First-principles data

Formula	Symmetry	Case	Method	Remark	Result
Ru2FeSn	Fm-3m	(110) surface, 8.7 Å film	DFT (PBEsol)	-	density of electronic states g(E) within roughly 0.2 eV on either side of the Fermi level 1.039 states/eV per atom; spin polarisation near the Fermi level 23.66 %; largest on-site spin moment 2.918 μB
MgSn3O4	Pmm2	2D slab, 1 layer	HSE06@PBE	doubtful	CBM depth below vacuum 2.51 eV
CdAgPO4	Cmcm	-	MACE-MPA-0 (machine-learned potential)	-	E_f -1.67 eV atom⁻¹
KO4Br	I41/a	Rb substituting for K, 1 in 4	optB88-vdW	-	theoretical maximum bandgap in the neighbourhood of the Fermi energy 3.277 eV; theoretical energy gap between occupied and unoccupied states 3.277 eV
GeSSe	P3m1	2D slab, 2 layers	DFT-LDA	-	energy of cleavage 0.20 J/m²
ordered Ba0.5Sr0.5	Pm-3m	-	DFT (PBEsol)	-	density 3.396 g/cm^3; avg. NN distance r_NN 4.149 Å; mean interatomic distance between strontium and its 8 nearest neighbouring atoms 4.149 Å; mean interatomic distance between barium and its 8 nearest neighbouring atoms 4.149 Å
Al2Ga2As3Sb	Pmm2	-	GFN1-xTB (tight binding)	-	atomic volume 23.9 Å^3/atom
WMoSe4	C2/m	sheet, 2 layers	r2SCAN+D3(BJ)	-	CBM depth below vacuum 3.88 eV